First-principles data

Ir₂HfTiY (I4̄m2) | MS-B86bl | computed bandgap: 0.00 eV
Sb₂S₂Se (R3̄m) | optB86b-vdW | c13: 20.58 GPa | c33: 38.65 GPa | c44: 23.79 GPa | isotropic Poisson ratio (VRH): 0.238